DFT results

CaGd2SnC in P4/mmm
functional: DFT (r2SCAN)
atomic volume: 24.3 Å^3/atom

IrBeSi in Pnma
functional: DFT (r2SCAN)
atomic volume: 12.0 Å^3/atom

Rb2LiLuF6 in Fm-3m
functional: DFT (r2SCAN)
atomic volume: 15.2 Å^3/atom

WMnCo2 in No. 225
functional: DFT (r2SCAN)
atomic volume: 12.7 Å^3/atom

Ba2TaO3(BO3) in No. 4
functional: DFT (r2SCAN)
atomic volume: 14.9 Å^3/atom

NiIBr in No. 87
functional: r2SCAN+rVV10
atomic volume: 27.8 Å^3/atom

Sr2CaSnS4 in No. 31
functional: DFT (r2SCAN)
atomic volume: 26.3 Å^3/atom

EuYO3 in No. 156
functional: DFT (r2SCAN)
atomic volume: 14.0 Å^3/atom

ZrMn6Sn2Ge2As2 in No. 191
functional: DFT (r2SCAN)
atomic volume: 16.6 Å^3/atom

Ca5SnBr6 in No. 12
functional: r2SCAN+rVV10
atomic volume: 32.5 Å^3/atom

AgHg2InTe4 in I-42m
functional: HSEsol
atomic volume: 33.4 Å^3/atom

KAgTe in No. 194
functional: DFT (r2SCAN)
atomic volume: 31.8 Å^3/atom